| Crystal | System | Functional | Remark | ¹⁷O NMR quadrupolar coupling parameter C_Q [MHz] | Quadrupolar asymmetry parameter ηQ |
|---|---|---|---|---|---|
| InGaZnO4 quenched into the amorphous state at 270 K ps⁻¹ | O atom (bonded to 3 Ga; to 3 Ga and 1 Zn without the defect; 3.71 Å from the defect) at an O vacancy holding two H (charge +2; as one H on metal and a hydroxyl; the missing O was bonded to 2 Ga and 1 Zn; nearest metals Ga at 1.8 Å, Zn at 1.9 Å, Ga at 2.4 Å, In at 2.8 Å and Zn at 3.6 Å) | r²SCAN | such values missed their lab check; a learned potential made the glass; includes a lasting rearrangement of the glass; the sign means little, as η is near 1 | -4.29 | 0.93 |